Formula	Symmetry	System	Theory	Remark	Result	experiment
Sr2HfGeO6	#225	-	r²SCAN	doubtful	hole mass (harmonic mean over directions) 1.189 m_e	-
ScTaO4	P-4m2	-	GGA-PBE	-	hole mass (harmonic mean over directions) 1.264 m_e	-
KBiO2	#166	-	GGA-PBE	-	hole mass (harmonic mean over directions) 2.459 m_e	-
SnPb4SeTe4	#160	-	LDA	doubtful	hole mass (harmonic mean over directions) 0.082 m_e	-
Ge8S2Se3Te3	#25	-	GGA-PBE	doubtful	hole mass (harmonic mean over directions) 0.131 m_e	-
Sb2AsPS8	-	sheet	r²SCAN	-	hole mass (harmonic mean over directions) 0.254 m_e	-
BaAg2SnS4	#23	-	GLLB-SC	-	hole mass (harmonic mean over directions) 0.509 m_e	-
zinc silicon nitride	#156	-	rVV10	-	hole mass (harmonic mean over directions) 0.592 m_e	-
LaYSc2O6	#123	-	r²SCAN	-	hole mass (harmonic mean over directions) 0.728 m_e	-
MgZnGe2O6	#146	-	mBJ	-	hole mass (harmonic mean over directions) 2.333 m_e	-
CdHgZn2S4	#156	P3m1 order with 30% unlike pairs	GGA-PBEsol	-	hole mass (harmonic mean over directions) 0.445 m_e; energy relative to the P3m1 order with 20% unlike pairs 0.744 meV/atom	-
W3MoSe8	Pmm2	-1.5% biaxial strain in the (010) plane	vdW-DF	-	hole mass (harmonic mean over directions) 0.935 m_e	-
Ge4SSe2Te	#6	+4.5% uniaxial strain along [010], other dimensions held	LDA	-	hole mass (harmonic mean over directions) 0.478 m_e	-
PZT 50/50	#87	-1.5% biaxial strain in the (001) plane	LDA	doubtful	hole mass (harmonic mean over directions) 0.422 m_e	-
Sr2SnZrS2O4	I4/m	-	AM05	doubtful	hole mass (harmonic mean over directions) 4.726 m_e	-
Sr2ZrTiO6	#25	-	GGA-PBEsol	doubtful	hole mass (harmonic mean over directions) 1.431 m_e	-
PbS	Cmcm	on the lattice of SnS	r2SCAN+rVV10	doubtful	hole mass (harmonic mean over directions) 0.260 m_e	unstrained PbS (halite, Fm-3m): hole mass 0.1 m_e (density-of-states)
Zr3Se5S	-	two-dimensional crystal	GGA-PBE	-	hole mass (harmonic mean over directions) 0.194 m_e	-
HfZr2TiO8	#121	-1.6% uniaxial strain along [001]	GGA-PBE	doubtful	hole mass (harmonic mean over directions) 1.708 m_e	-
Zn2GaAl3O8	#8	+0.8% biaxial strain in the (100) plane	LDA	doubtful	hole mass (harmonic mean over directions) 1.615 m_e	-
lead scandium tantalate	#123	-	LDA	doubtful	hole mass (harmonic mean over directions) 0.456 m_e	-
Cd6S3Se2Te	#8	+1% uniaxial strain along [100]	LDA	doubtful: the gap is so narrow that the bands may be inverted	hole mass (harmonic mean over directions) 0.139 m_e	-
HgZn5Se6	#6	-	GGA-PBEsol	-	hole mass (harmonic mean over directions) 0.175 m_e	-
HfTi2GeO8	#44	on the lattice of HfSn2GeO8	GGA-PBEsol	-	hole mass (harmonic mean over directions) 2.127 m_e	-
ordered InSe0.5S0.5	#186	-	LAK	-	hole mass (harmonic mean over directions) 0.321 m_e	-
theta-aluminium oxide	-	-	AM05	-	hole mass (harmonic mean over directions) 4.035 m_e	-
caesium germanium bromide	#221	on the lattice of CsSnBr3	r²SCAN	-	hole mass (harmonic mean over directions) 0.147 m_e	-
Ga2AlSb3	#156	-	r²SCAN	-	hole mass (harmonic mean over directions) 0.104 m_e	-
Ca5ZnO6	P-6m2	+3% biaxial strain in the (0001) plane	PBE+D3	-	hole mass (harmonic mean over directions) 3.142 m_e	-
Hf3N2O3	#63	+2.25% uniaxial strain along [001]	r²SCAN	-	hole mass (harmonic mean over directions) 0.959 m_e; uniaxial stress, positive in tension 5.996 GPa	-
Ga5AlN6	#8	+4.5% biaxial strain in the (100) plane, other dimensions held	PBEsol+D3(BJ)	-	hole mass (harmonic mean over directions) 0.357 m_e	-
ordered ZnSe0.6Te0.4	#44	+1% uniaxial strain along [001]	GGA-PBEsol	-	hole mass (harmonic mean over directions) 0.368 m_e; energy relative to the unstrained cell 0.279 meV/atom; uniaxial stress, positive in tension 0.467 GPa	-